Computed values

According to r2SCAN+U, Fe1 Ni12 O13 [R-3] has a site magnetic moment (max.) of 3.41 μB, a net magnetization of 0.00 T and an energy gain of the FM state over the most stable alternative spin configuration of -104 meV per magnetic atom.
According to r2SCAN+rVV10, F7 Mg1 Ta1(011) [Imma] (remark: may be polar) has a surface formation energy of 0.43 J m⁻².
At the r²SCAN level, Na1 O3 W1 [Im-3] shows a theoretical E_gap of 0.00 eV.
According to r2SCAN+rVV10, a neutral missing Te atom in Bi2 Sr5 Te2 [Cmce] has a change in net magnetic moment per vacancy of 0.00 μB.
At the HSE06 level, N3 Nb1 O2 Zr2 [Cmcm] shows a theoretical E_gap of 2.46 eV.
At the r2SCAN+rVV10 level, Al5 Hf20 Na1 Te10 [P4/m] shows a magnetic moment of 0.00 Bohr magnetons per atom.
According to r²SCAN, O12 Tl4 Zr3 [P-1] has an average volume per atom of 13.4 Å³/atom.
According to r2SCANh, cubic Na2MoO4 has a theoretical E_gap of 5.82 eV. When Na2MoO4 (Fd-3m) is measured, the optical gap is 4.57 eV (absorption edge from [F(R)hv]^2 plot, UV-Vis diffuse reflectance).
At the r2SCAN+U level, Cu1 F6 Li3 [R-3] shows a modulus of elasticity in shear of 27 GPa and a modulus of elasticity in tension of 71 GPa.
At the r²SCAN level, Sr2ZnGe3(PO4)6 [P1] shows an incompressibility of 70 GPa.
At the r²SCAN level, Be4 N4 Ti1 [P2/c] (nonmagnetic calculation) shows a theoretical density of 3.28 g/cm³ and a cohesive energy (E_coh) of 5.54 eV/atom.
At the r2SCAN+U, scaled to measurement level, CaZnSiO4 [Pnma] shows a r²SCAN+U emission energy Eem of Mn²⁺ of 1.91 eV.
According to r²SCAN, Zn4Ge5P6Te [F-43m] has a theoretical density of 4.59 g/cm³, a signed distance to the hull of all other phases (positive above) of 58 meV atom⁻¹ and a cohesive energy (E_coh) of 3.22 eV/atom.
According to r2SCAN+U, Cu24 O32 Pb1 Sr7 [Pmmm] has a site magnetic moment (max.) of 0.63 μB and a net magnetization of 0.00 T.
According to r²SCAN, Hf2ZrO6 [Pca21] has a theoretical density of 8.95 g/cm³, a signed distance to the hull of all other phases (positive above) of 20 meV atom⁻¹ and a cohesive energy (E_coh) of 7.70 eV/atom.
At the HSEsol level, EuZn7Ni8(CN)32 [I-42m] (remark: the magnetic order is undecided) shows a site magnetic moment (max.) of 6.71 μB and a net magnetization of 0.06 T.
According to r²SCAN, Ba6 F34 Mg11 [P-1] has a theoretical density of 4.30 g/cm³, a signed distance to the hull of all other phases (positive above) of 2 meV atom⁻¹ and a cohesive energy (E_coh) of 5.16 eV/atom.
According to r²SCAN, O6 S7 Th2 Y2 Zn6 [P-4m2] has an enthalpy of formation of -2.33 eV/atom.
At the HSE06 level, As1 Bi2 O8 Sb1 [P-1] shows an enthalpy of formation of -1.23 eV/atom.
According to r²SCAN, O5 Sc4 [I4/m] (nonmagnetic calculation) has a theoretical E_gap of 0.00 eV.
At the r2SCAN, from the Fermi surface level, Co4 Mn3 Si1 [I4/mmm] shows a mean intraband plasma frequency of 2.83 eV.
At the r²SCAN level, Ba1 Ga26 O5 Ti10 [I4/mmm] shows an average volume per atom of 15.0 Å³/atom.
At the r2SCAN+rVV10 level, NbMoTe3I [C2/m] shows a theoretical density of 7.00 g/cm³, a signed distance to the hull of all other phases (positive above) of 61 meV atom⁻¹, a cohesive energy (E_coh) of 4.03 eV/atom and a density of states at the Fermi level of 0.23 per eV per atom.
At the r2SCAN+rVV10 level, Bi1 O4 Y1 [Cmmm] shows a theoretical density of 7.02 g/cm³ and a cohesive energy (E_coh) of 5.26 eV/atom.